Computed values

cubic LiTaRuSi [F-43m] was studied in HLE17 (remark: doubtful), where its hole effective mass mh* harmonically averaged over directions equals 0.705 m₀.